Sc₄AsSe₄ (#87); hybrid DFT (HSE06); formation energy -1.79 eV/atom
HfRh₄Zn₂Si (#123), germanium replacing silicon, 1 in 4; DFT (PBEsol); substitution energy 0.68 eV
PtAg₂Hg₂Cu₃ (#47); DFT (r2SCAN); formation energy 0.08 eV/atom
Nb₃ZnMgIn (#139); DFT (LDA); density of states within about 0.4 eV of the Fermi level 0.529 states/eV per atom
TiPd₅Si (#123), neutral palladium self-interstitial, 28-atom cell; HISS; density of states within about 0.4 eV of the Fermi level 0.197 states/eV per atom
Zr₃PdPtNiAl₃ (#174); hybrid DFT (HSE06) (remark: doubtful: it includes the strain energy of another functional's geometry); energy of mixing from Zr3Pt2NiAl3 and Zr3Pd2NiAl3 in the P-62m structure -0.959 meV/atom
Sr₂In (#157), mercury replacing indium (6-fold site), 1 in 9; hybrid DFT (HSE06) (remark: doubtful: it relaxed to a cell whose proportions differ from the given one's by over 8%); substitution energy 0.10 eV
GdCo₂B₂, thin (101)-oriented layer, about 10 Å thick, with Pt for the outermost Co; HSEsol; magnetic moment 1.56 μB/atom
Mg₃PtPd, thin (001)-oriented layer, about 9 Å thick ({110} on the underlying tetragonal axes), with Li for the outermost Mg; hybrid DFT (HSE06); density of states within about 0.2 eV of the Fermi level 0.280 states/eV per atom
tetragonal zircon BiVO4 (I41/amd), P substituting for O, 1 in 24; hybrid DFT (HSE06); substitution energy 5.47 eV
LaScAl2 (P4/mmm), (110) surface, 7.5 Å film; hybrid DFT (HSE06); work function 3.39 eV
Cs₂CuMnCl₆ (#139), neutral hydrogen at an interstitial site, 30-atom cell; OFR2; calculated widest gap near the Fermi level 1.256 eV; calculated gap between filled and empty levels 0.000 eV